Calculated properties

Crystal & System & Functional & Remark & Average length of the stretching bonds [Å] \\
\hline
bare Si(001) slab with the (2×1) reconstruction & band of the Si-H stretch of SiH bonded to three Si (one mode per cell) at the reacting site after the step H2O(g) → OH* + H* (at the two atoms of one dimer (bare Si and bare Si)), 2.4 nm² cell & rev-vdW-DF2 & the product may have lower forms & 1.505 \\
α-cristobalite SiO2(101) with a single-silanol density of 4.9 nm⁻² & band of the Si-O stretch of OH bonded to Si (the lower in wavenumber of 2 such; one mode per cell) at the reacting site after the step O-SiH3* + H2O → O-SiH2(OH)* + H2 (earlier: SiH3(NiPr2) binds at O-H and loses NiPr2 as HNiPr2), 1.6 nm² cell & DFT-PBEsol & the product may have lower forms & 1.658 \\